{"compound": "GaHPRb", "space_group": "P3m1, no. 156", "method": "r2SCAN", "band gap pressure coefficient [meV/GPa]": 95.2, "calculated band gap volume deformation potential [eV]": -3.57, "calculated volume deformation potential of the minimum direct band gap [eV]": -3.57, "incompressibility K [GPa]": 37.5}
{"compound": "Au3Mg4Pt2", "space_group": "C2/m, no. 12", "method": "r2SCAN", "shortest Mg–Au distance [Å]": 2.72, "shortest Mg–Pt distance [Å]": 2.74}
{"compound": "MnO7Y3", "space_group": "C222_1, no. 20", "method": "r2SCAN+U", "net magnetic moment μ [μ_B/atom]": 0.36}
{"compound": "Br6PdPt", "space_group": "P-31m, no. 162", "method": "r2SCAN+rVV10 shifted to the HSE06 gap", "ordinary refractive index at 589 nm": 2.19, "refractive index n_c at 589 nm": 3.10}
{"compound": "Cu6MnPt2", "space_group": "C2/m, no. 12", "method": "r2SCAN", "bulk resistivity times mean free path along the axis where the product is largest [×10⁻¹⁶ Ω m²]": 16.4}
{"compound": "AlHf2Mn8Nb", "space_group": "P3m1, no. 156", "method": "r2SCAN", "occupation n_5d per Hf atom": 3.2, "barycentre of the filled part of the Hf 5d band referenced to the Fermi energy [eV]": -2.17, "occupation n_4d per Nb atom": 4.4, "barycentre of the filled part of the Nb 4d band referenced to the Fermi energy [eV]": -1.95, "occupation n_3d per Mn atom": 5.7, "barycentre of the filled part of the Mn 3d band referenced to the Fermi energy [eV]": -2.76}
{"compound": "Ge3La6S2Te", "space_group": "C2/m, no. 12", "method": "r2SCAN+rVV10", "electronic DOS at the Fermi energy [per eV per atom]": 0.16}
{"compound": "Al3PdRu2", "space_group": "Cmmm, no. 65", "method": "r2SCAN", "shortest Ru–Al distance [Å]": 2.55, "shortest Pd–Al distance [Å]": 2.59}